Calculated properties

| formula | symmetry | system | method | remark | log₁₀ solubility of C (C/host atomic ratio) at 100 °C | log₁₀ solubility of C (C/host atomic ratio) at 400 °C | log₁₀ solubility of C (C/host atomic ratio) at 800 °C |
|---|---|---|---|---|---|---|---|
| Pd2Si | P-62m, no. 189 | interstitial C atom, under 1 bar each of CH4 and H2, if no compound forms | DFT (r2SCAN) | not checked against measurements | -41.7 | -21.0 | -11.1 |
| Ta | P42/mnm | C trapped at a vacancy, the lowest of the inequivalent Ta sites, vacancies in equilibrium, under 1 bar each of CH4 and H2, if no compound forms | r2SCAN+rVV10 on rescaled r2SCAN geometries | not checked against measurements | -34.1 | -16.8 | -8.5 |